Simulation summary

Calculations on AlMg4SbTe4 (R3m) with DFT-r2SCAN yield a mean atomic volume of 32.9 Å³/atom.